Zn12Sb5As3O24 in P1 by DFT-LDA -> calculated VBM–CBM gap 3.2 eV
K2TiNbO6 in P4mm, Mn_Ti, on 1 of 4 sublattice sites by r2SCAN meta-GGA (remark: doubtful) -> substitution energy 4.0 eV
YTiPt in P-62m by SevenNet-l3i5 (machine-learned potential) -> G_VRH 24.50 GPa, E_Hill 68.44 GPa, elastic constant C11 151.9 GPa, elastic constant C12 102.8 GPa, elastic constant C13 86.50 GPa, elastic constant C33 143.1 GPa
kotoite-type Mn3B2O6 by AM05+U (remark: not the ground state) -> maximum local spin moment 4.665 μ_B
Hf4C3Ge in P63/mmc, neutral V_Hf (3-fold site), relative to the pure elements, supercell of 48 atoms by r²SCAN-L (remark: doubtful: it includes the strain energy of another functional's geometry) -> E_form 4.9 eV
TaTiMo2Al12 in I4/mmm by r²SCAN+rVV10 -> density of states N(E) averaged over approximately EF ± 0.4 eV 0.343 states/eV per atom
lithium aluminium oxide (LiAlO2) in I41/amd, (110) slab, 6.9 Å thin film by DFT-LDA -> calculated minimum direct energy gap 3.530 eV
Ca3ScAu4 in P4/mmm, Ga_Au (14-fold site), on 1 of 16 sublattice sites by MACE-MPA-0 (machine-learned potential) -> substitution energy 0.8 eV